First-principles data

- rhombohedral barium titanium oxide, Fe at the Ba position: r2SCAN with HSE06 band edges (remark: less sure for a partly filled d or f shell; the host's gap is unsure; this method missed its lab check) (+2/+1) CTL above the VBM 1.37 eV, (+2/+1) CTL below the CBM 2.59 eV, (+1/0) CTL above the VBM 2.43 eV, donor ionization energy (+1/0) 1.53 eV
- rhombohedral IGZO (space group R3m), Sc at the Ga position, ordered structural model, uncharged defects at 1 × 10²⁶ m⁻³, orientation-averaged: PBEsol (partly with r2SCAN force constants) + T-matrix and Boltzmann transport (remark: the same calculation in r2SCAN missed its lab check; the real, disordered material conducts heat much less well) lattice thermal conductivity at room temperature with defect scattering from the mass difference only 23.0 W/m-K, κ$_{lat}$ at room temperature with the defect modeled as a pure force-constant perturbation 22.7 W/m-K